DFT results

Compound, System, Theory, Remark, q_Bader of the reacting O atom at the transition state [e], q_Bader of the reacting H atom at the transition state [e], q_Bader of the reacting Hf atom at the transition state [e], q_Bader of the reacting C atom at the transition state [e]
a-SiO2 (4.1 OH/nm²), "reaction O-H* + HfCpCl3 → O-HfCl3* + CpH (HfCpCl3 = trichloro(cyclopentadienyl)hafnium) at a full inhibitor layer of (dimethylamino)trimethylsilane (bound by SiMe3(NMe2) + H* → SiC3H9* + C2H7N; 2.8 per nm²), 1.45 nm² cell", r²SCAN+rVV10, one patch of a glass that a learned potential made; the slab has a lower form, -1.46, 0.35, 2.45, -0.28